MACE-MPA-0 (machine-learned potential) predicts that the wurtzite ZnO (101̄0) surface [P6₃mc] (t_film = 5.7 Å) has an E_surf of 0.81 J/m^2.